Simulation summary

Formula  Space group  Case  Theory  Result  expt.
ZnZrCl<sub>6</sub>  P-31c, trigonal  -  HSE  calculated E<sub>gap</sub> 4.61 eV  -
γ-titanium aluminide  P4/mmm, tetragonal  spin polarization neglected  r²SCAN+rVV10  volumetric mass density 3.89 g/cm^3; E<sub>coh</sub> 4.77 eV/atom; DOS(E<sub>F</sub>) 0.776 per eV per atom  TiAl (L1_0, P4/mmm): cohesive energy 4.51 eV per atom; TiAl (γ, L1_0, P4/mmm): density 3.837 g/cm³
Hg<sub>3</sub>O(AsO<sub>4</sub>)  P2<sub>1</sub>/c, monoclinic  -  r²SCAN  modulus of elasticity in shear 16 GPa; tensile modulus 43 GPa  -
TbO(OH)  P21/m  -  rev-vdW-DF2  ΔH<sub>f</sub> -2.77 eV/atom  -
SrIr<sub>4</sub>Ge<sub>5</sub>As  I222, orthorhombic  spin polarization neglected  r²SCAN  volumetric mass density 10.72 g/cm^3; E<sub>coh</sub> 5.19 eV/atom; DOS(E<sub>F</sub>) 0.458 per eV per atom  -
(010) CsAlSe<sub>2</sub> surface  C2/c, monoclinic  -  the study of adsorption in HSE06 (starting from r²SCAN+rVV10's structures)  hybrid-DFT (HSE06) adsorption energy for *H 2.11 eV  -
Bi<sub>2</sub>MnScO<sub>6</sub>  C2/c, monoclinic  -  HSE  calculated E<sub>g</sub>^dir 3.41 eV  -
LiPd<sub>2</sub>Sb<sub>2</sub>  P-6m2, hexagonal  -  r²SCAN  modulus of elasticity in shear 23 GPa; tensile modulus 64 GPa  -
La<sub>2</sub>FeGaO<sub>6</sub>  P2<sub>1</sub>/c, monoclinic  -  r²SCAN+U  largest site-resolved magnetic moment 3.93 Bohr magnetons; magnetic polarization J 0.00 T; energy of the lowest non-ferromagnetic order relative to the ferromagnetic state -175 meV per magnetic atom  -
ordered Sn<sub>0.5</sub>Ge<sub>0.5</sub>O<sub>2</sub>  Cmmm, orthorhombic  -  r²SCAN+rVV10  ΔH<sub>f</sub> -1.88 eV/atom  -
(100) Zr<sub>3</sub>Si surface  P4<sub>2</sub>/n, tetragonal  -  r²SCAN  surface energy 1.95 J m-2  -
(110) Tb<sub>2</sub>MgGe<sub>2</sub> surface  P4/mbm, tetragonal  -  r²SCAN  surface energy 1.41 J m-2  -